First-principles data

According to r²SCAN, a Ga atom (bonded to 5 O; to 6 O without the defect; 3.49 Å from the defect) at interstitial H (charge -1; as a hydroxyl; nearest metals Ga at 2.5 Å, In at 2.7 Å, In at 2.9 Å, In at 2.9 Å and Zn at 3.0 Å) in amorphous InGaZnO₄ (remark: such values missed their lab check; a learned potential made the glass; it may ionize in a larger cell; metals trap two of the electrons, and in HSE06 such forms are almost never as stable as charge +1; includes a lasting rearrangement of the glass) has a nuclear quadrupole coupling constant C_Q of ⁷¹Ga of -23.9 MHz and a quadrupole asymmetry parameter η of 0.78.